Calculated properties

r²SCAN + SOC predicts that hexagonal ScCr2B6 (space group P6/mmm) has a Cr orbital moment for magnetization along the c axis of -0.003 Bohr magnetons and a m_L(Cr) with spins along the a direction of -0.014 Bohr magnetons.
DFT (r2SCAN) gives monoclinic Ti4Ta2In (space group C2/m) a Curie temperature of 300 K, a T_ord (mean field) of 569 K and a θ_CW of 568 K.
DFT (r2SCAN) gives La2AlSi (space group P21/m) a PDOS(E_F) of lanthanum 5d orbitals per eV per atom of La of 0.60, a PDOS(E_F) of lanthanum 4f orbitals per eV per atom of La of 0.046, a PDOS(E_F) of aluminum 3p orbitals per eV per atom of Al of 0.14 and a PDOS(E_F) of silicon 3p orbitals per eV per atom of Si of 0.11.
hybrid DFT (HSE06) gives tetragonal CeYO2I2 (space group P4mm) a calculated monolayer energy gap of 3.60 eV.
r²SCAN with HSE06 band edges gives Nb vacancy in Sr2DyNbO6 (space group P21/c) (in the growth that favours it most) a defect formation energy at the valence band maximum (q = +2) of 3.94 eV, a defect formation energy at the valence band maximum (q = +1) of 5.60 eV, a defect formation energy at the valence band maximum (q = 0) of 7.31 eV and a defect formation energy at the valence band maximum (q = -1) of 9.28 eV.
r²SCAN + SOC predicts that tetragonal K2MnGeTe4 (space group I-42m) has a Mn orbital moment for magnetization along the c axis of 0.023 Bohr magnetons and a m_L(Mn) with spins along the a direction of 0.027 Bohr magnetons.
r²SCAN with HSE06 band edges predicts that a native oxygen interstitial (O_i) in cristobalite-type BAsO4 has an ε(3+/2+) − E_v of 0.56 eV.
DFT (r2SCAN) predicts that Na3WO4Cl (space group P4/nmm) (at 300 K) has a phonon frequency at which cumulative κ_lat reaches 50% of the total of 58 cm^-1 and a phonon frequency at which cumulative κ_lat reaches 90% of the total of 280 cm^-1.
r²SCAN + SOC predicts that RbTlMnBr6 (space group P-31c) has a Br orbital moment for magnetization along the c axis of 0.011 Bohr magnetons and a Br orbital moment for magnetization along [1 −1 0] of 0.015 Bohr magnetons.
r²SCAN with HSE06 band edges gives Nb on Ti's site in Ba3Ti2O7 (space group Fmm2) (in the growth that favours it most) (remark: further charges may be stable) a ΔH_f (E_F = E_VBM + E_g/2) of -1.34 eV.
r²SCAN with hybrid band edges gives amorphous Ti0.9Sc0.1O1.95 on GaN (remark: a learned potential made the glass; this method failed a lab check: barrier for electrons) a ΔE_c (insulator relative to the semiconductor) of 0.66 eV.
DFT (r2SCAN) predicts that Ca3Sc2Ge3O12 garnet (600 K) has a phonon frequency at which cumulative κ_lat reaches 50% of the total of 54 cm^-1 and a phonon frequency at which cumulative κ_lat reaches 90% of the total of 185 cm^-1.
DFT (r2SCAN) predicts that tetragonal HfPt9Sn2 (space group P4/mmm) has an electric field gradient V_zz at Hf of -0.71 ×10²¹ V/m², an unsigned quadrupole coupling constant (QCC) of Hf of 58.0 MHz and a highest Hf NQR frequency of 12.4 MHz.
DFT (r2SCAN) gives Co2Ga3 (space group P-3m1) a Curie temperature of 89 K.
DFT (r2SCAN) predicts that the 193Ir Mössbauer parameters of tetragonal FeRhIr2 (space group P4/mmm) has an Ir quadrupole splitting of 0.76 mm/s, an electric field gradient V_zz at Ir of 4.95 ×10²¹ V/m² and a (V_xx − V_yy)/V_zz at the Ir site of 0.00.
hybrid DFT (HSE06) predicts that substitutional manganese on the tin site (MnSn) in amorphous tin-oxygen (33.3 at.% Sn and 66.7 at.% O) (remark: this method failed its lab check; a learned potential made the glass) has a σ of ε(0/-1) − E_VBM over sites of 0.32 eV.
r²SCAN + SOC gives monoclinic Rh3Pd2Pt4 (space group C2/m) a local orbital moment on Pd with [0.11 0 1] as the spin quantisation axis of 0.029 Bohr magnetons and a Pd orbital magnetic moment (spin quantization axis along b) of 0.019 Bohr magnetons.
r²SCAN+rVV10 predicts that Cs2YbInI6 (space group Fm-3m) has an E_hull of 46 meV atom⁻¹.
DFT (r2SCAN) predicts that orthorhombic SrAg2AsS4 (space group I222) has a cell volume per atom of 23.2 Å3/atom.
DFT (r2SCAN) predicts that monoclinic Ba2Ca2Ga3 (space group C2/m) has an electric field gradient V_zz at Ba of 8.78 ×10²¹ V/m², a (V_xx − V_yy)/V_zz at the Ba site of 0.66, an unsigned quadrupole coupling constant (QCC) of Ba of 50.1 MHz, a highest Ba NQR frequency of 26.8 MHz, an electric field gradient V_zz at Ca of 2.95 ×10²¹ V/m² and a (V_xx − V_yy)/V_zz at the Ca site of 0.04.
DFT (r2SCAN) gives the 197Au Mössbauer spectrum of Sr4MgAu (space group P21/m) an Au quadrupole splitting of 0.78 mm/s, an electric field gradient V_zz at Au of 6.54 ×10²¹ V/m² and a (V_xx − V_yy)/V_zz at the Au site of 0.91.
DFT (r2SCAN) predicts that the 197Au Mössbauer parameters of tetragonal PdAuGa4 (space group I41/amd) has an Au quadrupole splitting of 0.19 mm/s, an electric field gradient V_zz at Au of 1.83 ×10²¹ V/m² and a (V_xx − V_yy)/V_zz at the Au site of 0.00.
GW (G0W0 from r²SCAN) predicts that tetragonal Cu2MgSnTe4 (space group I-42m) has a calculated smallest valence-to-conduction band separation at the same k-point of 0.92 eV, a calculated band gap with SOC of 0.76 eV and a calculated minimum direct band gap with spin-orbit coupling of 0.76 eV.
r²SCAN with HSE06 band edges predicts that V on Cd's site in Cd4OS3 (space group Pmn21) (site 2a at 0 0.82 0.45, in the growth that favours it most) (remark: further charges may be stable) has a defect formation energy at the valence band maximum (q = +3) of -0.65 eV and a defect formation energy at the valence band maximum (q = +2) of -0.29 eV.